Calculated properties

Within r²SCAN shifted to the HSE06 gap, FrScC2O6 (C2/c, no. 15) is found to have an onset of direct absorption at 1 per μm of 5.93 eV, a theoretical onset above band gap of 0.56 eV, an onset of direct absorption at 10 per μm of 6.57 eV, a direct absorption at 589 nm of 0.00 per μm and an efficiency of an ideal solar cell 0.5 μm thick by direct absorption of 0.0 %. Within r²SCAN+U shifted to the HSE06 gap, trigonal Fe3B7O13F boracite is found to have an onset of direct absorption at 1 per μm of 4.51 eV, a theoretical onset above band gap of 0.39 eV, an onset of direct absorption at 10 per μm of 6.50 eV, a direct absorption at 589 nm of 0.00 per μm and an efficiency of an ideal solar cell 0.5 μm thick by direct absorption of 0.0 %. Within r²SCAN shifted to the HSE06 gap, Mg2CuTeO6 (P1, no. 1) is found to have an onset of direct absorption at 1 per μm of 3.85 eV, a theoretical onset above band gap of 0.08 eV, an onset of direct absorption at 10 per μm of 3.88 eV, a direct absorption at 589 nm of 0.00 per μm and an efficiency of an ideal solar cell 0.5 μm thick by direct absorption of 0.2 %. Within r²SCAN+rVV10 shifted to the HSE06 gap, Na2LiCaCl5 (Cmc21) is found to have an onset of direct absorption at 1 per μm of 6.53 eV, a theoretical onset above band gap of 0.09 eV, an onset of direct absorption at 10 per μm of 7.19 eV, a direct absorption at 589 nm of 0.00 per μm and an efficiency of an ideal solar cell 0.5 μm thick by direct absorption of 0.0 %. AcLa2Cs3Se6 (C2/m, no. 12) was studied in r²SCAN+rVV10 shifted to the HSE06 gap, where its onset of direct absorption at 1 per μm equals 3.25 eV, its theoretical onset above band gap equals 0.26 eV, its onset of direct absorption at 10 per μm equals 3.41 eV, its direct absorption at 589 nm equals 0.00 per μm and its efficiency of an ideal solar cell 0.5 μm thick by direct absorption equals 2.4 %. Within r²SCAN+rVV10 shifted to the HSE06 gap, Cs2ZrB2O6 (R-3m, no. 166) is found to have an onset of direct absorption at 1 per μm of 6.20 eV, a theoretical onset above band gap of 1.01 eV, an onset of direct absorption at 10 per μm of 6.54 eV, a direct absorption at 589 nm of 0.00 per μm and an efficiency of an ideal solar cell 0.5 μm thick by direct absorption of 0.0 %. MnK2P2O7 (P21/c, no. 14) was studied in r²SCAN+U shifted to the HSE06 gap, where its onset of direct absorption at 1 per μm equals 6.71 eV, its theoretical onset above band gap equals 0.93 eV, its onset of direct absorption at 10 per μm equals 7.89 eV, its direct absorption at 589 nm equals 0.00 per μm and its efficiency of an ideal solar cell 0.5 μm thick by direct absorption equals 0.0 %. K6IBr3Cl2 (C2/m, no. 12) was studied in r²SCAN+rVV10 shifted to the HSE06 gap, where its onset of direct absorption at 1 per μm equals 5.54 eV, its theoretical onset above band gap equals 0.15 eV, its onset of direct absorption at 10 per μm equals 6.53 eV, its direct absorption at 589 nm equals 0.00 per μm and its efficiency of an ideal solar cell 0.5 μm thick by direct absorption equals 0.0 %. C2H6N8O3 (P-1, no. 2) was studied in r²SCAN+rVV10 shifted to the HSE06 gap, where its onset of direct absorption at 1 per μm equals 3.02 eV, its theoretical onset above band gap equals 0.07 eV, its onset of direct absorption at 10 per μm equals 3.33 eV, its direct absorption at 589 nm equals 0.00 per μm and its efficiency of an ideal solar cell 0.5 μm thick by direct absorption equals 4.2 %. Within r²SCAN+U+rVV10 shifted to the HSE06 gap, CoCs3I5 (Pnma, no. 62) is found to have an onset of direct absorption at 1 per μm of 3.41 eV, a theoretical onset above band gap of 0.13 eV, an onset of direct absorption at 10 per μm of 3.79 eV, a direct absorption at 589 nm of 0.00 per μm and an efficiency of an ideal solar cell 0.5 μm thick by direct absorption of 1.6 %. Within r²SCAN shifted to the HSE06 gap, Be3Na4O5 (C2/c, no. 15) is found to have an onset of direct absorption at 1 per μm of 5.26 eV, a theoretical onset above band gap of 0.26 eV, an onset of direct absorption at 10 per μm of 6.18 eV, a direct absorption at 589 nm of 0.00 per μm and an efficiency of an ideal solar cell 0.5 μm thick by direct absorption of 0.0 %. Co2NiBaCl8 (P-3, no. 147) was studied in r²SCAN+U shifted to the HSE06 gap, where its onset of direct absorption at 1 per μm equals 4.42 eV, its theoretical onset above band gap equals 0.22 eV, its onset of direct absorption at 10 per μm equals 4.50 eV, its direct absorption at 589 nm equals 0.00 per μm and its efficiency of an ideal solar cell 0.5 μm thick by direct absorption equals 0.0 %. ZnHg2Rb3F9 (P-3m1, no. 164) was studied in r²SCAN shifted to the HSE06 gap, where its onset of direct absorption at 1 per μm equals 5.11 eV, its theoretical onset above band gap equals 1.95 eV, its onset of direct absorption at 10 per μm equals 5.61 eV, its direct absorption at 589 nm equals 0.00 per μm and its efficiency of an ideal solar cell 0.5 μm thick by direct absorption equals 0.2 %. Within r²SCAN shifted to the HSE06 gap, strontium orthogermanate (Sr2GeO4) (P21/c, no. 14) is found to have an onset of direct absorption at 1 per μm of 5.80 eV, a theoretical onset above band gap of 0.28 eV, an onset of direct absorption at 10 per μm of 6.54 eV, a direct absorption at 589 nm of 0.00 per μm and an efficiency of an ideal solar cell 0.5 μm thick by direct absorption of 0.0 %. Bi2MgTiO6 (P1) was studied in r²SCAN shifted to the HSE06 gap, where its onset of direct absorption at 1 per μm equals 4.39 eV, its theoretical onset above band gap equals 1.05 eV, its onset of direct absorption at 10 per μm equals 4.66 eV, its direct absorption at 589 nm equals 0.00 per μm and its efficiency of an ideal solar cell 0.5 μm thick by direct absorption equals 0.0 %. GaAg2BS4 (I-4, no. 82) was studied in r²SCAN shifted to the HSE06 gap, where its onset of direct absorption at 1 per μm equals 3.10 eV, its theoretical onset above band gap equals 0.28 eV, its onset of direct absorption at 10 per μm equals 3.79 eV, its direct absorption at 589 nm equals 0.00 per μm and its efficiency of an ideal solar cell 0.5 μm thick by direct absorption equals 3.6 %. CdPb4F10 (R-3m, no. 166) was studied in r²SCAN shifted to the HSE06 gap, where its onset of direct absorption at 1 per μm equals 5.44 eV, its theoretical onset above band gap equals 0.30 eV, its onset of direct absorption at 10 per μm equals 6.19 eV, its direct absorption at 589 nm equals 0.00 per μm and its efficiency of an ideal solar cell 0.5 μm thick by direct absorption equals 0.0 %. Within r²SCAN+rVV10 shifted to the HSE06 gap, LiBC2O4F2·2H2O (P21/c, no. 14) is found to have an onset of direct absorption at 1 per μm of 5.38 eV, a theoretical onset above band gap of 0.24 eV, an onset of direct absorption at 10 per μm of 6.75 eV, a direct absorption at 589 nm of 0.00 per μm and an efficiency of an ideal solar cell 0.5 μm thick by direct absorption of 0.0 %. Within r²SCAN shifted to the HSE06 gap, niobium dioxyfluoride (NbO2F) (Ima2, no. 46) is found to have an onset of direct absorption at 1 per μm of 4.08 eV, a theoretical onset above band gap of 0.34 eV, an onset of direct absorption at 10 per μm of 4.29 eV, a direct absorption at 589 nm of 0.00 per μm and an efficiency of an ideal solar cell 0.5 μm thick by direct absorption of 0.1 %. Ti3GeO7 (P21/m, no. 11) was studied in r²SCAN+U shifted to the HSE06 gap, where its onset of direct absorption at 1 per μm equals 3.30 eV, its theoretical onset above band gap equals 0.35 eV, its onset of direct absorption at 10 per μm equals 4.09 eV, its direct absorption at 589 nm equals 0.00 per μm and its efficiency of an ideal solar cell 0.5 μm thick by direct absorption equals 1.9 %. Mn2NiTl3Cl9 (P-3m1, no. 164) was studied in r²SCAN+U shifted to the HSE06 gap, where its onset of direct absorption at 1 per μm equals 3.72 eV, its theoretical onset above band gap equals 0.01 eV, its onset of direct absorption at 10 per μm equals 3.84 eV, its direct absorption at 589 nm equals 0.00 per μm and its efficiency of an ideal solar cell 0.5 μm thick by direct absorption equals 0.5 %. MgUCl6 (C2/m) was studied in r²SCAN+rVV10 shifted to the HSE06 gap, where its onset of direct absorption at 1 per μm equals 3.29 eV, its theoretical onset above band gap equals 0.13 eV, its onset of direct absorption at 10 per μm equals 5.41 eV, its direct absorption at 589 nm equals 0.00 per μm and its efficiency of an ideal solar cell 0.5 μm thick by direct absorption equals 1.1 %. AgYF4 (Pnma, no. 62) was studied in r²SCAN shifted to the HSE06 gap, where its onset of direct absorption at 1 per μm equals 5.21 eV, its theoretical onset above band gap equals 0.82 eV, its onset of direct absorption at 10 per μm equals 7.35 eV, its direct absorption at 589 nm equals 0.00 per μm and its efficiency of an ideal solar cell 0.5 μm thick by direct absorption equals 0.0 %. Within r²SCAN shifted to the HSE06 gap + SOC, NaAtO3 (Pnma) is found to have an onset of direct absorption at 1 per μm of 4.32 eV, a theoretical onset above band gap of 0.12 eV, an onset of direct absorption at 10 per μm of 4.44 eV, a direct absorption at 589 nm of 0.00 per μm and an efficiency of an ideal solar cell 0.5 μm thick by direct absorption of 0.0 %. Within r²SCAN+rVV10 shifted to the HSE06 gap, Cd2TlCs2Cl7 (I4/mmm, no. 139) is found to have an onset of direct absorption at 1 per μm of 4.52 eV, a theoretical onset above band gap of 0.61 eV, an onset of direct absorption at 10 per μm of 5.94 eV, a direct absorption at 589 nm of 0.00 per μm and an efficiency of an ideal solar cell 0.5 μm thick by direct absorption of 0.0 %. Within r²SCAN shifted to the HSE06 gap + SOC, BiMg2O6P (Pnma, no. 62) is found to have an onset of direct absorption at 1 per μm of 4.64 eV, a theoretical onset above band gap of 0.01 eV, an onset of direct absorption at 10 per μm of 5.61 eV, a direct absorption at 589 nm of 0.00 per μm and an efficiency of an ideal solar cell 0.5 μm thick by direct absorption of 0.0 %. Within r²SCAN shifted to the HSE06 gap, In2Rb2As2O7 (P-3m1, no. 164) is found to have an onset of direct absorption at 1 per μm of 4.48 eV, a theoretical onset above band gap of 0.17 eV, an onset of direct absorption at 10 per μm of 4.69 eV, a direct absorption at 589 nm of 0.00 per μm and an efficiency of an ideal solar cell 0.5 μm thick by direct absorption of 0.0 %. Within r²SCAN shifted to the HSE06 gap + SOC, BiRbCl4 (C2/c, no. 15) is found to have an onset of direct absorption at 1 per μm of 3.62 eV, a theoretical onset above band gap of 0.03 eV, an onset of direct absorption at 10 per μm of 3.68 eV, a direct absorption at 589 nm of 0.00 per μm and an efficiency of an ideal solar cell 0.5 μm thick by direct absorption of 0.8 %. Within r²SCAN shifted to the HSE06 gap + SOC, PaNaN2 (R-3m, no. 166) is found to have an onset of direct absorption at 1 per μm of 3.55 eV, a theoretical onset above band gap of 0.36 eV, an onset of direct absorption at 10 per μm of 3.84 eV, a direct absorption at 589 nm of 0.00 per μm and an efficiency of an ideal solar cell 0.5 μm thick by direct absorption of 1.1 %. NiTlKCl6 (P-31c, no. 163) was studied in r²SCAN+U+rVV10 shifted to the HSE06 gap, where its onset of direct absorption at 1 per μm equals 3.79 eV, its theoretical onset above band gap equals 0.25 eV, its onset of direct absorption at 10 per μm equals 4.06 eV, its direct absorption at 589 nm equals 0.00 per μm and its efficiency of an ideal solar cell 0.5 μm thick by direct absorption equals 0.5 %. C15H22O2 (P21, no. 4) was studied in r²SCAN+rVV10 shifted to the HSE06 gap, where its onset of direct absorption at 1 per μm equals 4.32 eV, its theoretical onset above band gap equals 0.06 eV, its onset of direct absorption at 10 per μm equals 5.08 eV, its direct absorption at 589 nm equals 0.00 per μm and its efficiency of an ideal solar cell 0.5 μm thick by direct absorption equals 0.0 %. Within r²SCAN shifted to the HSE06 gap + SOC, Hf3PbNa2O8 (R3m, no. 160) is found to have an onset of direct absorption at 1 per μm of 4.60 eV, a theoretical onset above band gap of 0.18 eV, an onset of direct absorption at 10 per μm of 4.69 eV, a direct absorption at 589 nm of 0.00 per μm and an efficiency of an ideal solar cell 0.5 μm thick by direct absorption of 0.0 %.